| Formula | Space group | Case | Functional | Formation energy [eV] |
|---|---|---|---|---|
| In2PAs | R3m | neutral In-on-P antisite, under +3% of biaxial strain in the (0001) plane ({111} on the underlying cubic axes), 28-atom cell, from the pure elements | SevenNet-l3i5 (machine-learned potential) | 1.32 |
| N8 Si5 Zr1 | I-4 | neutral interstitial oxygen atom, 28 atoms per supercell, pure elements as reference | SevenNet-l3i5 (machine-learned potential) | 0.24 |